First-principles data

compound, case, functional, remark, result
Pca2_1 ZrO2 (101) slab in vacuum (8 cation layers), "polar c axis, coverage of 5 H2O per 37 Å² on each face", r2SCAN+rVV10, not checked against measurements; it may have no barrier to the lower form; only metastable, "ratio of mid-film to bulk polar displacement along the bulk polar direction 52 %; magnitude of the in-plane cation–anion polar displacement at the film center 0.149 Å; mid-film polar displacement δz (cations relative to anions, z toward the positive face) 0.065 Å"
Pca2_1 HfO2 (100) slab in vacuum (6 cation layers), "polar c axis, coverage of 1 HF per 25 Å² on each face", r2SCAN+rVV10, not checked against measurements, ratio of mid-film to bulk polar displacement along the bulk polar direction 95 %; magnitude of the in-plane cation–anion polar displacement at the film center 0.273 Å; magnitude of the relative cation–anion displacement along the surface normal in the middle of the slab 0.000 Å